DFT results

* monoclinic La3B2C2N2 (space group C2/m, no. 12), (100) biaxial strain, ε_∥ = +1%, ε_⊥ = 0: DFT-r2SCAN DOS near E_F (about ±0.2 eV) 0.227 states/eV per atom, E_strained − E_unstrained 1.985 meV/atom, avg. in-plane stress (+ = tension) 2.154 GPa
* TiMoN (space group I41md), +1% uniaxial strain along [110]: DFT-PBEsol DOS near E_F (about ±0.2 eV) 0.819 states/eV per atom, E_strained − E_unstrained 0.937 meV/atom, tension-positive uniaxial stress 2.718 GPa
* orthorhombic Re4Ti3Si (space group Pmmm, no. 47): DFT-PBEsol DOS near E_F (about ±0.2 eV) 0.815 states/eV per atom
* Ca6AlSnO2 (space group Fm-3m), +3% biaxial strain in the (001) plane, other dimensions held: DFT-r2SCAN DOS near E_F (about ±0.2 eV) 0.523 states/eV per atom, E_strained − E_unstrained 13.92 meV/atom, avg. in-plane stress (+ = tension) 3.189 GPa
* tetragonal ordered LuW0.5Mo0.5 (space group P4mm, no. 99), -3% (100) biaxial strain: DFT-PBEsol DOS near E_F (about ±0.2 eV) 0.830 states/eV per atom, ⟨v_F⟩ 3.502 10⁵ m/s, E_strained − E_unstrained 25.88 meV/atom, avg. in-plane stress (+ = tension) -6.672 GPa
* Al4Ir3RhCo2 (space group Amm2): DFT-r2SCAN DOS near E_F (about ±0.2 eV) 0.632 states/eV per atom
* tetragonal Cr3V2 (space group I4/mmm, no. 139), -1% (001) biaxial strain: LAK DOS near E_F (about ±0.2 eV) 0.650 states/eV per atom
* Hf5Sb (space group Cmmm), at 0.5 GPa: DFT-PBEsol DOS near E_F (about ±0.2 eV) 0.975 states/eV per atom
* tetragonal SnRu3Cr2 (space group P4/mmm, no. 123), using the Cr2Ru3Al cell parameters: BEEF-vdW DOS near E_F (about ±0.2 eV) 1.169 states/eV per atom, spin polarisation near the Fermi level 51.36 %, max. atomic spin moment m_s 1.364 μB, E_MAE (easy axis > 0) -0.027 meV/atom, K_MCA (> 0 for an easy axis) -0.336 MJ/m³, orbital magnetic moment μ_L of the most magnetic species 0.002 μB
* rhombohedral ZnHg2SnTe4 (space group R3m, no. 160): optPBE-vdW DOS near E_F (about ±0.2 eV) 0.308 states/eV per atom
* monoclinic Al5Cu4Rh (space group C2/m, no. 12), +1.5% (010) biaxial strain: HISS DOS near E_F (about ±0.2 eV) 0.221 states/eV per atom, E_strained − E_unstrained 5.026 meV/atom, avg. in-plane stress (+ = tension) 3.754 GPa
* VBiO3 (space group Pm-3m): DFT-PBEsol (remark: not the ground state) DOS near E_F (about ±0.2 eV) 0.734 states/eV per atom, spin polarisation near the Fermi level 60.26 %, max. atomic spin moment m_s 1.124 μB
* Ba2PtNiS6 (space group Fm-3m), at 1 GPa: WC DOS near E_F (about ±0.2 eV) 1.133 states/eV per atom
* tetragonal Ti2MgHfP2 (space group I4mm, no. 107): revTPSS (remark: doubtful: the average over energy may be far from the value at the Fermi level itself, and can even change the other way) DOS near E_F (about ±0.2 eV) 0.895 states/eV per atom
* cubic Mn4N (tetramanganese nitride) (space group Pm-3m, no. 221): WC (remark: doubtful) DOS near E_F (about ±0.2 eV) 0.953 states/eV per atom, spin polarisation near the Fermi level 60.09 %, max. atomic spin moment m_s 2.774 μB [observed: ordered moment = 3.85 μB (perovskite type, for Mn, Mn(e) site, antiparallel to Mn(f))]
* tetragonal La3Si2C2 (space group I4/mmm, no. 139): DFT (LDA) DOS near E_F (about ±0.2 eV) 0.704 states/eV per atom
* hexagonal ordered Hf2CTe0.5Se0.5 (space group P-6m2, no. 187): LDA (VWN) DOS near E_F (about ±0.2 eV) 0.199 states/eV per atom
* trigonal MoNbSnS6 (space group P3m1, no. 156): DFT-HSE06 DOS near E_F (about ±0.2 eV) 0.244 states/eV per atom
* tetragonal NiPt5Mn4 (space group P4/mmm, no. 123), at 1.5 GPa: DFT (LDA) (remark: doubtful) DOS near E_F (about ±0.2 eV) 0.974 states/eV per atom, spin polarisation near the Fermi level 14.31 %, max. atomic spin moment m_s 3.657 μB
* trigonal SnGeSe3 (space group P-31m, no. 162): DFT (LDA) DOS near E_F (about ±0.2 eV) 0.435 states/eV per atom
* tetragonal Al2RuB2 (space group P4/mbm, no. 127): DFT-HSE06 DOS near E_F (about ±0.2 eV) 0.137 states/eV per atom, VRH shear modulus G 124.7 GPa, VRH Young's modulus 316.3 GPa, stiffness matrix element C11 544.2 GPa, stiffness matrix element C12 99.16 GPa, stiffness matrix element C13 86.65 GPa
* rhombohedral NiCuO2 (space group R-3m, no. 166), using the CuFeO2 cell parameters: DFT-r2SCAN (remark: doubtful: a control may not isolate what it is meant to, or may not be quite as described) DOS near E_F (about ±0.2 eV) 0.446 states/eV per atom, ⟨v_F⟩ 2.585 10⁵ m/s, spin polarisation near the Fermi level 100 %, max. atomic spin moment m_s 1.060 μB
* trigonal Al5Ni4Cu (space group P3m1, no. 156), at 2 GPa: r²SCAN+rVV10 DOS near E_F (about ±0.2 eV) 0.486 states/eV per atom
* TiMoZrS3Se3 (space group R3): r²SCAN+D3(BJ) DOS near E_F (about ±0.2 eV) 0.319 states/eV per atom, spin polarisation near the Fermi level 92.11 %, max. atomic spin moment m_s 1.620 μB
* hexagonal Lu (lutetium) (space group P6_3/mmc, no. 194), [11-20] axis strained by +1.5%, remaining dimensions unchanged: vdW-DF2 DOS near E_F (about ±0.2 eV) 1.801 states/eV per atom, ⟨v_F⟩ 2.819 10⁵ m/s, E_strained − E_unstrained 1.692 meV/atom, tension-positive uniaxial stress 1.260 GPa
* cubic CuCo4Zr (space group F-43m, no. 216), spin arrangement: tetrahedral: DFT-HSE06 DOS near E_F (about ±0.2 eV) 0.409 states/eV per atom, max. atomic spin moment m_s 1.411 μB
* cubic HgI (mercurous iodide) (space group Pm-3m, no. 221), at 0.5 GPa: mTASK DOS near E_F (about ±0.2 eV) 0.299 states/eV per atom, ⟨v_F⟩ 9.252 10⁵ m/s
* trigonal Al2Cu3RhHf2 (space group P3m1, no. 156): HISS DOS near E_F (about ±0.2 eV) 0.380 states/eV per atom
* tetragonal AlGaNi2Sr (space group I-4m2, no. 119): OFR2 DOS near E_F (about ±0.2 eV) 0.639 states/eV per atom
* hexagonal GaZnCo4N2 (space group P-6m2, no. 187): DFT-r2SCAN DOS near E_F (about ±0.2 eV) 0.426 states/eV per atom, VRH shear modulus G 90.30 GPa, VRH Young's modulus 236.1 GPa, stiffness matrix element C11 317.6 GPa, stiffness matrix element C12 149.4 GPa, stiffness matrix element C13 129.7 GPa
* cubic Ag3Pt (space group Pm-3m, no. 221), [001], [110] shear strain component = +3.6%: r²SCAN+rVV10 DOS near E_F (about ±0.2 eV) 0.245 states/eV per atom, ⟨v_F⟩ 9.768 10⁵ m/s, E_strained − E_unstrained 3.718 meV/atom, shear stress component 2.179 GPa
* tetragonal Zn5Au (space group P4/mmm, no. 123): DFT-PBEsol DOS near E_F (about ±0.2 eV) 0.284 states/eV per atom, relative energy E_rel (reference: Cmmm structure) 48.71 meV/atom